First-principles data

Task: estimate the r2SCAN result for δ-AuSn (P63/mmc, hexagonal) (+1% uniaxial deformation along [1-100]) (remark: doubtful: the k-mesh, or the interpolation on it, may be too coarse).
Answer: shortest Au–X distance (X in the first shell) 2.788 Å

Task: estimate the r2SCAN result for Au2InAlS2Se2 (C2) (-3% biaxial strain in the (010) plane, other dimensions held) (remark: doubtful: two programs disagree under PBEsol).
Answer: shortest Au–X distance (X in the first shell) 2.292 Å and maximum distance from Au to its first-shell neighbors 2.410 Å